DFT results

crystal  symmetry  theory  result
TeF4  P212121  r2SCAN+rVV10  volume 15.2 Å³ per atom
BaAu2AsSe4  I222  r2SCAN+rVV10  interband ε2 (3 eV) 5.2; interband ε2 (5 eV) 6.6